DFT results

- the gas-phase reaction Ru(CO)4(thf) → Ru(CO)3(thf) + CO, thf: tetrahydrofuran: PBE0-D3(BJ) initial-state Ru-C bond length for the ligand that is lost 1.943 angstrom, total Wiberg-Mayer bond order to the dissociating ligand 0.81, inverse compliance constant of the breaking bond 212 N/m, QTAIM charge of the leaving ligand in the reactant -0.23 e, electronic dissociation energy to unrelaxed fragments 176 kJ mol⁻¹
- gas-phase reaction RuCpI(CO)2 → RuCpI(CO) + CO: PBE0-D3(BJ) initial-state Ru-C bond length for the ligand that is lost 1.871 angstrom, total Wiberg-Mayer bond order to the dissociating ligand 1.02, inverse compliance constant of the breaking bond 312 N/m, QTAIM charge of the leaving ligand in the reactant -0.13 e, electronic dissociation energy to unrelaxed fragments 234 kJ mol⁻¹
- gas-phase reaction Ru(dmp)2 → Ru(dmp) + dmp, dmp: 3-dimethylaminopropyl: PBE0-D3(BJ) initial-state Ru-C bond length for the ligand that is lost 1.993 angstrom, initial-state Ru-N bond length for the ligand that is lost 2.173 angstrom, total Wiberg-Mayer bond order to the dissociating ligand 1.28, QTAIM charge of the leaving ligand in the reactant -0.26 e, electronic dissociation energy to unrelaxed fragments 443 kJ mol⁻¹
- gas-phase reaction RuCp(SiH3)(CO)2 → RuCp(SiH3)(CO) + CO: PBE0-D3(BJ) initial-state Ru-C bond length for the ligand that is lost 1.859 angstrom, total Wiberg-Mayer bond order to the dissociating ligand 1.06, inverse compliance constant of the breaking bond 354 N/m, QTAIM charge of the leaving ligand in the reactant -0.19 e, electronic dissociation energy to unrelaxed fragments 288 kJ mol⁻¹
- gas-phase reaction Ru(EtCp)Et(CO)2 → Ru(EtCp)Et(CO) + CO: PBE0-D3(BJ) initial-state Ru-C bond length for the ligand that is lost 1.852 angstrom, total Wiberg-Mayer bond order to the dissociating ligand 1.09, inverse compliance constant of the breaking bond 350 N/m, QTAIM charge of the leaving ligand in the reactant -0.19 e, electronic dissociation energy to unrelaxed fragments 271 kJ mol⁻¹
- gas-phase reaction Ru(CO)4(PF3) → Ru(CO)3(PF3) + CO: PBE0-D3(BJ) initial-state Ru-C bond length for the ligand that is lost 1.941 angstrom, total Wiberg-Mayer bond order to the dissociating ligand 0.77, inverse compliance constant of the breaking bond 243 N/m, QTAIM charge of the leaving ligand in the reactant -0.17 e, electronic dissociation energy to unrelaxed fragments 194 kJ mol⁻¹
- gas-phase reaction Ru(CO)4(NCMe) → Ru(CO)3(NCMe) + CO, NCMe: acetonitrile: PBE0-D3(BJ) initial-state Ru-C bond length for the ligand that is lost 1.940 angstrom, total Wiberg-Mayer bond order to the dissociating ligand 0.81, inverse compliance constant of the breaking bond 222 N/m, QTAIM charge of the leaving ligand in the reactant -0.22 e, electronic dissociation energy to unrelaxed fragments 177 kJ mol⁻¹